Calculated properties

Task: estimate the r2SCAN result for Cl substituting for O (site 1 of 2) in MgMn2SnO6 [R3] (1 in 24).
Answer: lattice parameter along the a axis 5.228 Å, c lattice constant 14.22 Å, mean distance between the dopant and its 4 nearest neighbours 2.383 Å and relative change in volume per atom 4.088 %